Simulation summary

* MgZnO2 (Pmc21) with Hf on 3.12% of the Mg sites (6.6×10²⁰ cm⁻³), ordered alloy, periodic array of neutral dopants, at the undoped r2SCAN lattice, no spin-orbit coupling: r2SCAN meta-GGA (remark: not checked against measurements) Fermi level relative to the conduction band minimum of the undoped host at the same electron concentration with a jellium background 1.101 eV
* interstitial oxygen in amorphous InGaZnO4, site where it relaxes to a peroxide ion in the 0 charge state, one O coordinated to Ga at 1.95 and 2.16 Å, the other to Zn at 1.99 Å and Ga at 2.03 Å, Fermi level at the CBM, relative to ½O2: DD-PBE0 (remark: a learned potential made the glass; not checked against measurements, and a related check on crystals missed; one site in one model; includes a lasting rearrangement of the glass) defect formation energy E^f[X^q] for q = -2 -1.60 eV
* amorphous In-Ga-Zn oxide (In:Ga:Zn = 3:1:1), random atom, defect-free: HSE06 ΔSCF on r2SCAN geometries (remark: not checked against measurements; a learned potential made the glass) Zn 2p core-level shift (CLS) from the mean Zn 2p BE of the defect-free film, minimum across 16 sites -0.33 eV, highest Zn 2p core-level shift among 16 sites, relative to the mean Zn 2p binding energy of the defect-free film 0.88 eV, site-to-site variation (1σ) in the Zn 2p core-level shift across 16 sites 0.33 eV, Zn 2p BE shift vs. the defect-free film's Zn mean (average of the 9 sites with 4 O as bonded neighbors) 0.02 eV, Zn 2p BE shift vs. the defect-free film's Zn mean (average of the 5 sites with 5 O as bonded neighbors) -0.02 eV
* Ni(tmeda) adsorbed on Al-terminated Ni2Al3(10-11), tmeda: tetramethylethylenediamine: rev-vdW-DF2 d(Ni_ads–Al_surf), shortest 2.38 Å, length of the longest Ni-N bond within the adsorbed species 2.20 Å, d_C–N of the adsorbed species 1.48 Å, intra-adsorbate C–C bond length 1.51 Å
* the aqueous oxidation of the Si-Ge bond of Si(OH)3-GeH3 (a cluster model of SiGe) by peracetic acid with HF, 3 further explicit waters, etchant at 1 mol/L, its parts already together, multistep oxidation: PBE0-D3(BJ)/SMD//B3LYP-D4 (remark: this method missed its lab check; the change with temperature is unreliable; ωB97M-V's barriers for Ge and SiGe are far above those from measured etch rates) log10 of the per-bond transition state theory rate in s⁻¹ at 80 °C with 1 M preformed etchant complex 0.3
* α-In2Se3-type GaInS3 monolayer ordered S-Ga-S-In-S upward, fixed-lattice homogeneous reversal starting from fourfold metal below and sixfold above, s the path length over all atoms, polar form whose fourfold metal lies below: r2SCAN+rVV10 (remark: not checked against measurements) height of the middle anion above the metals' mean at s = 4.26 Å -0.44 Å
* gas-phase formation of Ni(CH2CHCH2)(CH3) and Ga(CH2CHCH2)(CH3)2 from Ni(CH2CHCH2)2 and Ga(CH3)3 via ligand exchange: collision-limit rate theory on CCSD(T)//ωB97X-D3(BJ) (remark: not checked against measurements; no saddle was found, and the real rate may be far lower; a large T1 diagnostic) upper limit to log₁₀ k at 100 °C (high-pressure limit, k in cm³ molecule⁻¹ s⁻¹) -29.2, upper limit to log₁₀ k at 200 °C (high-pressure limit, k in cm³ molecule⁻¹ s⁻¹) -24.6, upper limit to log₁₀ k at 300 °C (high-pressure limit, k in cm³ molecule⁻¹ s⁻¹) -21.5, upper limit to log₁₀ k at 400 °C (high-pressure limit, k in cm³ molecule⁻¹ s⁻¹) -19.4
* clean (110)-oriented AlAs surface, neutral Bi atom on As's site, surface supercell of 1.36 nm²: ωB97M-V//r2SCAN+rVV10 (remark: r2SCAN+rVV10 missed its lab check) ΔE_seg(L6→L1, the top layer), negative for favourable segregation -0.78 eV, E_seg(6→2), negative = favourable -0.09 eV, 6th-to-3rd-layer segregation energy, negative when segregation is favoured -0.14 eV, ΔE_seg (L6 → L4), <0 favourable -0.02 eV